When methoxo(methyl)bis(methylcyclopentadienyl)hafnium adsorbed on a full inhibitor layer of bis(dimethylamino)dimethylsilane (bound by SiMe2(NMe2)2 + H* → SiC4H12N* + C2H7N; 1.7 per nm²) on a-HfO2 (6.7 OH/nm²) (1.19 nm² cell) is calculated with rev-vdW-DF2//r²SCAN+rVV10 (remark: not checked against measurements; one patch of a glass that a learned potential made), the molecular adsorption energy (negative if bound) is -0.57 eV.
We ran r²SCAN ΔSCF on r²SCAN+rVV10 geometries on a C atom (bonded to 3 H and C; one of 3 alike) of intact adsorbed AlEt3 on α-cristobalite SiO2(101) slab terminated by 2.4 Me3SiO and 2.4 OH groups per nm² of surface (coverage 0.61 per nm²) (remark: its lab check passed, but had no case like this; one of several forms of this termination) and found that its core-level C 1s binding energy (from the vacuum level of the adsorbate-free surface, calibrated to one measured line) is 288.92 eV.
When the Cr_Ga defect in monoclinic IGZO (InGaZnO4) (P2/m, #10) (Ga and Zn ordered in rows, charge 0, spin 3/2, about Cs symmetry, nucleus: Ga with 5 O at 1.86 to 2.20 Å, 3.36 Å from the atom with the most spin, mean of 2 alike) is calculated with r²SCAN on HSE06 geometries, the quadrupole coupling eQVzz/h of ⁶⁹Ga is 12.9 MHz and the net spin on the atom (in its Voronoi cell) is 0.009 electrons.
When the etch step (*Si)(*SiH)2SiH + HF(g) + H2O(g) → (*Si)(*SiH)SiHF + *SiH2 + H2O(g) (HF breaking the Si-Si chain bond, with H2O as the proton's relay) on H-covered Si(110) with one adatom bound to each topmost Si (1.25 nm² cell) is calculated with r²SCAN+rVV10, the Si-F distance at the transition state (a bond that the reaction forms) is 1.76 Å, the O-H distance at the transition state (a bond that the reaction forms) is 0.99 Å, the Si-H distance at the transition state (a bond that the reaction forms) is 1.79 Å, the F-H distance at the transition state (a bond that the reaction breaks) is 1.68 Å, the O-H distance at the transition state (a bond that the reaction breaks) is 1.41 Å and the Si-Si distance at the transition state (a bond that the reaction breaks) is 2.53 Å.
When O adatom on the Ru(0001) surface with an initial O areal density of 11.8 nm⁻² (1.02 nm² cell) is calculated with rev-vdW-DF2, the shortest bond from adsorbate O to surface Ru is 2.02 Å.
When the C_i defect in cubic molybdenum (Mo) (Im-3m, #229) (most stable site, C next to 6 Mo) is calculated with DFT (r2SCAN), the shortest C-Mo distance is 1.95 Å and the distance of C from the nearest ideal Mo site is 1.58 Å.